We ran r²SCAN on CaGeSe<sub>2</sub> (Fd-3m, no. 227) and found that its formation enthalpy is -1.2 eV per atom.
We ran r²SCAN on FePd3B4 (Pmm2) (remark: doubtful: it includes the strain energy of another functional's geometry) and found that its formation enthalpy is 0.0 eV per atom.
When milotaite (PdSbSe) is calculated with rSCAN (remark: doubtful: it includes the strain energy of another functional's geometry), the formation enthalpy is -0.4 eV per atom.
We ran WC on the Ti-Ag-Co compound TiAgCo<sub>2</sub> (P4/mmm, no. 123) (remark: doubtful: it includes the strain energy of another functional's geometry) and found that its formation enthalpy is 0.0 eV per atom.
When CsAsCl<sub>6</sub> (F-43m, no. 216) is calculated with SCAN, the formation enthalpy is -1.1 eV per atom.
When PbLa<sub>3</sub>Te<sub>4</sub> (lead lanthanum telluride) (Cmmm, no. 65) is calculated with AM05 (remark: doubtful: it includes the strain energy of another functional's geometry), the formation enthalpy is -1.2 eV per atom.
When Sn<sub>3</sub>Ge<sub>3</sub>S<sub>2</sub>Te<sub>4</sub> (Pm, no. 6) is calculated with PBEsol, the formation enthalpy is -0.2 eV per atom.
We ran BLYP on NaHg<sub>2</sub>LaP<sub>2</sub> (sodium mercury lanthanum phosphide) (P-3m1, no. 164) (remark: doubtful: it includes the strain energy of another functional's geometry) and found that its formation enthalpy is -0.4 eV per atom.
We ran HSE06 on Cd<sub>2</sub>MoWO<sub>8</sub> (cadmium molybdenum tungsten oxide) (I-4, no. 82) and found that its formation enthalpy is -1.8 eV per atom.
We ran MACE-MPA-0 (machine-learned potential) on La<sub>2</sub>CuN<sub>3</sub> (lanthanum copper nitride) (Immm, no. 71) and found that its formation enthalpy is -0.8 eV per atom.
We ran r²SCAN on Cs<sub>3</sub>Au<sub>2</sub>I (cesium gold iodide) (C2/m, no. 12) (ordered C2/m structure) and found that its formation enthalpy is -0.8 eV per atom.
We ran PET-MAD-S 1.6 (machine-learned potential) on AgAuIn<sub>2</sub>Te<sub>8</sub> (silver gold indium telluride) (P-1, no. 2) (remark: doubtful: it relaxed to a cell whose proportions differ from the given one's by over 8%) and found that its formation enthalpy is -0.2 eV per atom.
We ran HSE06 on MgTiCl<sub>6</sub> (magnesium titanium chloride) (R-3, no. 148) and found that its formation enthalpy is -1.7 eV per atom.
When Ca<sub>3</sub>W<sub>2</sub>N<sub>6</sub> (calcium tungsten nitride) (I4/mmm, no. 139) is calculated with PET-OMat-S (machine-learned potential), the formation enthalpy is -1.0 eV per atom.
When the Zr-Ir compound Zr<sub>2</sub>Ir (I4/mcm, no. 140) is calculated with r²SCAN+rVV10 (remark: doubtful: it includes the strain energy of another functional's geometry), the formation enthalpy is -0.7 eV per atom.
We ran r²SCAN+D3(BJ) on C<sub>4</sub>H<sub>9</sub>NO<sub>4</sub>Te (Pc, no. 7) and found that its formation enthalpy is -0.6 eV per atom.